According to PBE+D3, Si(NH$_{3}$)H$_{3}$I (P2$_{1}$/m, no. 11) has a net spin moment of 0.00 Bohr magnetons per atom.

According to DFT (r2SCAN), GdRuBeB3 (Cmmm) has a net spin moment of 1.14 Bohr magnetons per atom.

According to DFT (PBE), CsPb2Nb3O10 (P4/mmm) has a net spin moment of 0.00 Bohr magnetons per atom.

At the DFT (r2SCAN) level, Sr$_{2}$NiNbO$_{6}$ (P4/m, no. 83) (remark: the magnetic order is undecided) shows a net spin moment of 0.00 Bohr magnetons per atom.

According to DFT (PBEsol), BaLa$_{2}$Ni$_{2}$O$_{7}$ (I4/mmm, no. 139) has a net spin moment of 0.00 Bohr magnetons per atom.

At the DFT (r2SCAN) level, CeRuTe (F-43m) shows a net spin moment of 0.00 Bohr magnetons per atom.

According to HSEsol, Y4Ge2BrCl3 (R3m) has a net spin moment of 0.00 Bohr magnetons per atom.

According to DFT (r2SCAN), SrCuH$_{3}$ (Pm$\bar{3}$m, no. 221) has a net spin moment of 0.00 Bohr magnetons per atom.